Calculated properties

DFT (LDA) predicts that rhombohedral HfMoCSi [R3m, rhombohedral] (remark: doubtful: it includes the strain energy of another functional's geometry) has an E_form of -0.45 eV atom⁻¹.

rev-vdW-DF2 predicts that orthorhombic WTiMo2S8 [Pmm2, orthorhombic] has an E_form of -1.06 eV atom⁻¹.

PET-OMAD-S (machine-learned potential) gives InTe [I4/mcm] an E_form of -0.26 eV atom⁻¹. As measured, it has a formation enthalpy of -17.2 kcal/mol (298 K).

DFT-PBEsol predicts that AuCuNiSn [Pmm2] has an E_form of -0.06 eV atom⁻¹.

PET-OMat-S (machine-learned potential) predicts that hexagonal HfRuN2 [P-6m2, hexagonal] has an E_form of -0.22 eV atom⁻¹.

PW91 gives tetragonal WSe3 [P4/ncc, tetragonal] (remark: doubtful: it includes the strain energy of another functional's geometry) an E_form of -0.13 eV atom⁻¹.

DFT (LDA) predicts that trigonal BAlAsBi [P3m1, trigonal] has an E_form of 0.29 eV atom⁻¹.

PBE+U predicts that monoclinic Pb3NiTa2O9 [Cm, monoclinic] has an E_form of -2.35 eV atom⁻¹.

DFT-PBE predicts that CaCuV4O12 [P-1] has an E_form of -2.27 eV atom⁻¹.

DFT-r2SCAN predicts that cubic perovskite PbZrO3 has an E_form of -2.66 eV atom⁻¹.

BLYP gives Co3Al [Immm] an E_form of -0.21 eV atom⁻¹.

optB86b-vdW predicts that orthorhombic Y2Sc5GaN8 [C222, orthorhombic] has an E_form of -1.77 eV atom⁻¹.